magnesium mercury selenide MgHgSe2 in I-42d
functional: r2SCAN+rVV10
magnetic moment: 0.00 μ_B/atom

sodium zirconium bromide Na2ZrBr6 in R-3
functional: r2SCAN+rVV10
atomic volume: 29.9 Å³/atom

platinum telluride PtTe5 in P-3m1
functional: r²SCAN
atomic volume: 31.3 Å³/atom

corundum-type indium oxide
functional: HSE06
magnetic moment: 0.00 μ_B/atom

(100) intermetallic YMn4Al8 surface in I4/mmm
functional: r²SCAN
specific surface energy: 1.55 J/m^2

samarium platinum germanide Sm2PtGe2 in C2/m
functional: PBEsol+DMFT at 600 K with a fixed double counting
remark: 4f levels left out
magnetic-ion character at the poorer band edge in DMFT, set to 0 if gapless or if a wide band determines the gap: 0.00 %

AlAsSe3 in Cmc2_1
functional: G0W0 with spin-orbit coupling
calculated energy band gap: 1.52 eV

Cd3(BO3)2 in Pnnm
functional: r²SCAN
magnetic moment: 0.00 μ_B/atom

Ra2CoSi2O7 in C2/c
functional: r2SCAN+U
bulk elastic modulus: 82 GPa

Na2CeO3 (sodium cerate) in C2/c
functional: r²SCAN
atomic volume: 14.2 Å³/atom

intermetallic ZrAuIn in F-43m
functional: r²SCAN
largest squared coupling factor of the thickness-shear mode: 0.5 %
largest transverse piezoelectric stress coefficient e31,f of a film clamped in plane: 0.26 C/m²
maximum piezoelectric energy-harvesting FOM (e31,f)²/(ε_0ε_r): 0.3 GPa

MgB2C2 in Pnnm
functional: r²SCAN
atomic volume: 9.2 Å³/atom